Calculated properties

With r2SCAN0, we obtain for triclinic Tl₃YLa₂S₃TeSe₂ in P1 a ΔE_mix vs. Cm La₃Tl₃S₃TeSe₂ and Cm Y₃Tl₃S₃TeSe₂ of 5.054 meV per atom.